{"formula": "germanium telluride (GeTe)", "sg": "R3m", "case": "polar rhombohedral structure, in compression along [0001], other stresses relaxed", "xc": "r²SCAN", "remark": "past the first instability in r2SCAN", "minimum phonon frequency over q-points commensurate with a small supercell at a compressive strain of 8% (excluding acoustic modes at Γ, imaginary given as negative) [THz]": 0.31, "minimum phonon frequency over q-points commensurate with a small supercell at a compressive strain of 12% (excluding acoustic modes at Γ, imaginary given as negative) [THz]": -2.58, "minimum phonon frequency over q-points commensurate with a small supercell at a compressive strain of 20% (excluding acoustic modes at Γ, imaginary given as negative) [THz]": -3.20, "minimum phonon frequency over q-points commensurate with a small supercell at a compressive strain of 30% (excluding acoustic modes at Γ, imaginary given as negative) [THz]": -3.32}
{"formula": "Ru", "sg": "Fm-3m", "case": "in hydrostatic tension", "xc": "r²SCAN", "remark": "run without spin, though a magnetic state lies lower at the highest stress; past the first instability in r2SCAN", "lowest vibrational frequency of a small supercell at 4% average linear strain (rigid translations removed, imaginary shown as negative) [THz]": -2.61, "lowest vibrational frequency of a small supercell at 8% average linear strain (rigid translations removed, imaginary shown as negative) [THz]": -4.80, "lowest vibrational frequency of a small supercell at 12% average linear strain (rigid translations removed, imaginary shown as negative) [THz]": -5.44}